Simulation summary

compound, symmetry, theory, elastic constant (C11) [GPa], elastic constant (C12) [GPa], elastic constant (C13) [GPa], elastic constant (C22) [GPa], elastic constant (C23) [GPa], elastic constant (C33) [GPa]
monoclinic Ca-Pt-In-Sn compound CaPtInSn, "C2/m, monoclinic", DFT (r2SCAN), 122, 46.5, 43.1, 135, 78.4, 106